Computed values

crystal  functional  remark  result
a-SiMgBON (24 at.% Si, 10.9 at.% Mg, 8.7 at.% B, 25.4 at.% O and 31 at.% N)  r2SCAN+rVV10  a learned potential made the glass  mean bond length 1.770 Å; formation energy -1.83 eV/atom
a-Si-Ba-O (cation ratio Si:Ba = 81:19)  r2SCAN+rVV10  a learned potential made the glass  density 2.976 g/cm³; Young's modulus 60.1 GPa; mean coordination of the cations 4.62; mean bond length 1.986 Å; formation energy -3.05 eV/atom
amorphous Sb22Ge7Se71  r2SCAN+rVV10  a learned potential made the glass  density 4.801 g/cm³; Young's modulus 17.3 GPa; mean coordination 2.42; mean bond length 2.529 Å; formation energy -0.118 eV/atom
amorphous indium magnesium zinc oxide (In0.5Mg0.3Zn0.2O1.25)  r2SCAN with HSE06's shift  a learned potential made the glass  refractive index at 633 nm 2.025
a-AlLaON (26.2 at.% Al, 19 at.% La, 29.1 at.% O and 25.8 at.% N)  r2SCAN+rVV10  a learned potential made the glass  density 4.811 g/cm³; Young's modulus 109 GPa; mean coordination of the cations 4.95; mean bond length 2.198 Å; formation energy -2.45 eV/atom
a-Se-Ge-Sb (18 at.% Ge and 18 at.% Sb, balance Se)  r2SCAN with HSE06's shift  a learned potential made the glass; this method failed a lab check: Tauc gap, between like materials  calculated Tauc gap 1.73 eV
amorphous silicon aluminum oxide (Si0.52Al0.48O1.76)  r2SCAN with HSE06's shift  a learned potential made the glass  calculated Tauc gap 6.23 eV; refractive index at 633 nm 1.548
a-Te-Se-As-Ge (25 at.% Se, 24 at.% As and 21 at.% Ge, balance Te)  r2SCAN with HSE06's shift  a learned potential made the glass  refractive index at 1550 nm 3.645
amorphous Si68Ba16Al10P6 oxide  r2SCAN+rVV10  a learned potential made the glass  density 2.956 g/cm³; Young's modulus 61.2 GPa; mean coordination of the cations 4.61; mean bond length 1.961 Å; formation energy -3.03 eV/atom
amorphous silicon calcium phosphorus oxide (Si0.69Ca0.18P0.13O1.885)  r2SCAN+rVV10  a learned potential made the glass  density 2.464 g/cm³; Young's modulus 58.5 GPa; mean coordination of the cations 4.37; mean bond length 1.800 Å; formation energy -2.95 eV/atom
amorphous tin aluminum oxide (Sn0.73Al0.27O1.865)  r2SCAN+rVV10  a learned potential made the glass  density 5.920 g/cm³; Young's modulus 139 GPa; mean coordination of the cations 5.57; mean bond length 2.011 Å; formation energy -2.08 eV/atom
amorphous Si37H34C29 at 2.131 g/cm³  r2SCAN+rVV10  a learned potential made the glass  Young's modulus 119 GPa; mean bond length 1.915 Å; formation energy 0.0658 eV/atom; pressure -2.0 GPa
amorphous niobium titanium oxide (Nb0.52Ti0.48O2.26)  r2SCAN with HSE06's shift  a learned potential made the glass  calculated Tauc gap 4.13 eV; refractive index at 633 nm 2.304
a-Sn-Zn-Ge-O (cation ratio Sn:Zn:Ge = 76:13:11)  r2SCAN with HSE06's shift  a learned potential made the glass  calculated Tauc gap 2.30 eV; refractive index at 633 nm 2.052
amorphous Ge26Te74  r2SCAN with HSE06's shift  a learned potential made the glass  refractive index at 1550 nm 4.453
amorphous In65Ge22Zn13 oxide  r2SCAN meta-GGA  a learned potential made the glass  static dielectric constant 13.9
amorphous Ti88Ta12 oxide  r2SCAN with HSE06's shift  a learned potential made the glass  calculated Tauc gap 4.11 eV; refractive index at 633 nm 2.393
amorphous In40Sn40W20 oxide  r2SCAN with HSE06's shift  a learned potential made the glass  calculated Tauc gap 3.30 eV; refractive index at 633 nm 2.062
a-Se-Te-Si-Ge (26.9 at.% Te, 18 at.% Si and 5 at.% Ge, balance Se)  a learned potential  -  density 4.014 g/cm³; number density 29.26 atoms/nm³; mean coordination 2.485
amorphous Zn45In39Ga16 oxide  r2SCAN+rVV10  a learned potential made the glass  density 6.093 g/cm³; Young's modulus 101 GPa; mean coordination of the cations 4.80; mean bond length 2.052 Å; formation energy -1.71 eV/atom
a-SiAlON (33.5 at.% Si, 5.9 at.% Al, 30.3 at.% O and 30.3 at.% N)  r2SCAN+rVV10  a learned potential made the glass  density 2.811 g/cm³; Young's modulus 166 GPa; mean coordination of the cations 4.03; mean bond length 1.717 Å; formation energy -1.95 eV/atom
a-S-As-Te-Ge (41 at.% As, 7.6 at.% Te and 5 at.% Ge, balance S)  a learned potential  -  density 3.432 g/cm³; number density 35.10 atoms/nm³; mean coordination 2.524
amorphous Si69B24Al7 oxide  r2SCAN with HSE06's shift  a learned potential made the glass  calculated Tauc gap 7.81 eV; refractive index at 633 nm 1.481
a-Te-Ge-As (20 at.% Ge and 16 at.% As, balance Te)  r2SCAN with HSE06's shift  a learned potential made the glass  refractive index at 1550 nm 4.387